* gas-phase reaction Al(CH3CH(CH2)CH3)2Cp → AlH(CH3CH(CH2)CH3)Cp + CH3C(CH2)CH3: ωB97M(2)//PBE0-D3(BJ) (remark: the same calculation in ωB97M-V missed its lab check) reaction enthalpy at 298 K 104.5 kJ mol⁻¹
* the gas-phase silylation MoOCl4 + Si2Cl6 → MoO(SiCl3)Cl3 + SiCl4: CCSD(T)//ωB97X-D3(BJ) (remark: not checked against measurements) enthalpy of reaction at 298 K -56.3 kJ mol⁻¹
* gas-phase reaction Zr(NMe2)4 + H2S → Zr(NMe2)3(SH) + HNMe2: CCSD(T)//PBE0-D3(BJ) (remark: not checked against measurements) reaction enthalpy at 298 K -44.7 kJ mol⁻¹
* the gas-phase protolysis NbF5 + CH3OH → Nb(CH3O)F4 + HF: r²SCAN-D4//ωB97X-D3(BJ) (remark: the same calculation in ωB97M-V missed its lab check on transition metals' reaction enthalpies) enthalpy of reaction at 298 K 7.4 kJ mol⁻¹
* the gas-phase reaction SiCl(CH3)3 + SiH3NHSiH3 → Si(CH3)3(N(SiH3)2) + HCl, second reactant: a molecular model of an imide bridge; surface modeled: silicon nitride: ωB97M-V//ωB97X-D3(BJ) (remark: not checked against measurements) enthalpy of reaction at 298 K 36.5 kJ mol⁻¹, free enthalpy of reaction Δ_rG at 100 °C and 1 bar 49.7 kJ mol⁻¹, free enthalpy of reaction Δ_rG at 200 °C and 1 bar 53.2 kJ mol⁻¹, free enthalpy of reaction Δ_rG at 300 °C and 1 bar 56.5 kJ mol⁻¹, free enthalpy of reaction Δ_rG at 400 °C and 1 bar 59.7 kJ mol⁻¹
* gas-phase reaction Si(CH3)3(N(CH3)2) + Si(OH)3(Si(OH)3) → Si(CH3)3(Si(OH)3) + Si(OH)3(N(CH3)2), second reactant: a molecular model of an oxygen vacancy, which is an Si-Si bond; surface modeled: silica: r²SCAN-D4//ωB97X-D3(BJ) (remark: not checked against measurements) enthalpy of reaction at 298 K -18.2 kJ mol⁻¹
* insertion channel of the gas-phase SiCl₂ + HfF₄ reaction leading to Hf(SiCl₂F)F₃: PBE0-D3(BJ)//ωB97X-D3(BJ) (remark: the same calculation in ωB97M-V missed its lab check on transition metals' reaction enthalpies) enthalpy of reaction at 298 K -66.7 kJ mol⁻¹
* the gas-phase ligand exchange ZrF4 + AlH(CH3)2 → ZrHF3 + Al(CH3)2F: r²SCAN-D4//ωB97X-D3(BJ) (remark: not checked against measurements) enthalpy of reaction at 298 K 28.3 kJ mol⁻¹
* gas-phase reaction Pt(MeCp)Me3 + H2 → Pt(MeCp)HMe2 + CH4: PBE0-D3(BJ) (remark: not checked against measurements) reaction enthalpy at 298 K -74.1 kJ mol⁻¹, entropy of reaction at 298 K and 1 bar 21 J/(mol K)
* the gas-phase protolysis ScCl3 + CH3CH(CH3)OH → Sc(CH3CH(CH3)O)Cl2 + HCl: PW6B95-D3(BJ)//ωB97X-D3(BJ) (remark: the same calculation in ωB97M-V missed its lab check on transition metals' reaction enthalpies) enthalpy of reaction at 298 K 8.5 kJ mol⁻¹
* the gas-phase reaction GaEt3 + HF → GaEt2F + C2H6: ωB97M(2)//PBE0-D3(BJ) reaction enthalpy at 298 K -129.8 kJ mol⁻¹
* the gas-phase ligand exchange TaI5 + SiH2Cl2 → TaHI4 + SiHCl2I: ωB97M-V//ωB97X-D3(BJ) (remark: not checked against measurements) enthalpy of reaction at 298 K 12.9 kJ mol⁻¹, free enthalpy of reaction Δ_rG at 100 °C and 1 bar 4.9 kJ mol⁻¹, free enthalpy of reaction Δ_rG at 200 °C and 1 bar 2.4 kJ mol⁻¹, free enthalpy of reaction Δ_rG at 300 °C and 1 bar -0.1 kJ mol⁻¹, free enthalpy of reaction Δ_rG at 400 °C and 1 bar -2.8 kJ mol⁻¹
* gas-phase reaction of Ru(CO)₃ with CH₃CH₂I giving the oxidative-addition product Ru(C₂H₅)I(CO)₃: r²SCAN-D4//ωB97X-D3(BJ) (remark: the same calculation in ωB97M-V missed its lab check on transition metals' reaction enthalpies) enthalpy of reaction at 298 K -220.5 kJ mol⁻¹
* gas-phase reaction CH3CCC(CH3)O → CH3CCCO + CH3: r²SCAN+rVV10//PBE0-D3(BJ) reaction enthalpy at 298 K 305.5 kJ mol⁻¹
* gas-phase reaction cyclo[C(CH(CH3)2)CH2CH2CH(CH3)CH2CH] → cyclo[C(CHCH3)CH2CH2CH(CH3)CH2CH] + CH3: ωB97M(2)//PBE0-D3(BJ) reaction enthalpy at 298 K 320.0 kJ mol⁻¹
* gas-phase reaction WO2F → WO2 + F: PBE0-D3(BJ) reaction enthalpy at 298 K 597.3 kJ mol⁻¹, entropy of reaction at 298 K and 1 bar 116 J/(mol K)